Simulation summary

Calculations on Os4Pt5 (I4/mmm) with PET-OMat-S (machine-learned potential) yield a bulk modulus of 282 GPa.
Calculations on Ti6AlGa2N3 (C2/m) with GGA-PBEsol yield a bulk modulus of 165 GPa.
Calculations on FeSCl$_{7}$ (P1) with PET-OMat-S+D3(BJ) (machine-learned potential) yield a bulk modulus of 11 GPa.
Calculations on ordered Al$_{0.8}$Ga$_{0.2}$Sb (I$\bar{4}$) with r2SCAN meta-GGA yield a bulk modulus of 55 GPa.
With PET-OMAD-S (machine-learned potential), we obtain for MgHg2Zn3S6 (Cm) a bulk modulus of 65 GPa.
With HSE06 hybrid DFT, we obtain for NaMnAs (P4/nmm) (at 4.5 GPa) (remark: doubtful: it relaxed to a cell whose proportions differ from the given one's by over 8%) a bulk modulus of 53 GPa.
Calculations on V$_{2}$Cu (Fmmm) with WC yield a bulk modulus of 185 GPa.
With GGA-PBEsol, we obtain for potassium hexafluorobismuthate(V) (R$\bar{3}$) a bulk modulus of 13 GPa.
With GGA-PBEsol, we obtain for CsK$_{2}$TlCl$_{4}$ (P2/m) a bulk modulus of 18 GPa.
With r2SCAN meta-GGA, we obtain for Ca4SiGe3 (Cm) a bulk modulus of 53 GPa.
Calculations on RuAl2 (Fddd) with HSE06 hybrid DFT yield a bulk modulus of 188 GPa.
Calculations on Y$_{2}$Sb (P4/nmm) with HSE06 hybrid DFT yield a bulk modulus of 65 GPa.
Calculations on RuNi$_{6}$Cu (P4/mmm) with MACE-MPA-0 (machine-learned potential) yield a bulk modulus of 196 GPa.
With GGA-PBEsol, we obtain for Y$_{6}$As$_{2}$P$_{3}$Te (C2/m) (on the lattice of La6As2P3Te) a bulk modulus of 36 GPa.
With GGA-PBEsol, we obtain for Li$_{2}$MnGeSe$_{4}$ (I$\bar{4}$2m) a bulk modulus of 38 GPa.
Calculations on W$_{3}$CoNi$_{4}$ (P4/mmm) with PET-OMat-S (machine-learned potential) yield a bulk modulus of 224 GPa.
With MACE-MPA-0 (machine-learned potential), we obtain for CrRh4 (I4/m) a bulk modulus of 259 GPa.
Calculations on Zn2SnSiAs4 (Ama2) with SevenNet-0 (machine-learned potential) yield a bulk modulus of 52 GPa.
Calculations on Ni3GeSi2 (Pmm2) with PET-OMat-S (machine-learned potential) (remark: doubtful) yield a bulk modulus of 159 GPa.
Calculations on Mg2LaBiO6 (R3) with r2SCAN meta-GGA yield a bulk modulus of 116 GPa.
Calculations on CsLiOsO$_{4}$ (I$\bar{4}$) with BLYP yield a bulk modulus of 15 GPa.
With GGA-PBEsol, we obtain for TaW$_{5}$ (C2/m) a bulk modulus of 304 GPa.
Calculations on BaMgAu$_{2}$Zn (F222) (F222 order) with PET-OMat-S (machine-learned potential) yield a bulk modulus of 47 GPa.
With MACE-MPA-0 (machine-learned potential), we obtain for Y$_{6}$In$_{2}$O (Fm$\bar{3}$m) a bulk modulus of 58 GPa.
Calculations on Tl2MnF6 (P-3m1) with r2SCAN meta-GGA yield a bulk modulus of 33 GPa.
With HSE06 hybrid DFT, we obtain for CsCuF$_{6}$ (R$\bar{3}$) a bulk modulus of 10 GPa.
Calculations on ordered Hf$_{0.5}$Zr$_{0.5}$Ta$_{0.5}$Nb$_{0.5}$Sn (Aem2) with PET-OMAD-S (machine-learned potential) yield a bulk modulus of 128 GPa.
With PET-OMat-S (machine-learned potential), we obtain for Rb2GeBr3Cl2I (Cm) a bulk modulus of 8 GPa.
Calculations on Co5Pd2 (C2/m) with EAM (force field) yield a bulk modulus of 178 GPa.
With r2SCAN meta-GGA, we obtain for KLaO$_{2}$ (P6$_{3}$/mmc) (at 10 GPa) a bulk modulus of 113 GPa.
Calculations on TiTa$_{2}$Al$_{2}$ (P4/mbm) with r2SCAN meta-GGA yield a bulk modulus of 163 GPa.
With PET-OMAD-S (machine-learned potential), we obtain for WHf$_{2}$Si$_{2}$C$_{5}$ (R3m) a bulk modulus of 183 GPa.